Simulation summary

Q: What does r2SCAN give for ζ-Ta4C3 in R-3m?
A: The net spin moment is 0.00 Bohr magnetons per atom.

Task: estimate the r²SCAN+rVV10 result for Ca$_{2}$YW$_{2}$O$_{8}$(AsO$_{4}$) in I4$_{1}$/a.
Answer: net spin moment 0.00 Bohr magnetons per atom

Task: estimate the r2SCAN result for Al$_{4}$C$_{2}$SeS in P3m1.
Answer: net spin moment 0.00 Bohr magnetons per atom

Q: What does HSE06 give for Tl$_{2}$CdGeTe$_{4}$ in I-42m?
A: The net spin moment is 0.00 Bohr magnetons per atom.